Computed values

* lone In adatom on W-terminated WC(0001) with nothing else adsorbed: r2SCAN+rVV10 d_min(adatom–W) at the lowest-energy adsorption site 3.05 angstrom, height above the topmost atom of the clean surface at the most stable adsorption site 2.55 angstrom, Bader charge at the preferred adsorption site 0.25 e, adatom local spin magnetic moment, magnitude, by Hirshfeld analysis at the energetically most favorable site 0.00 μB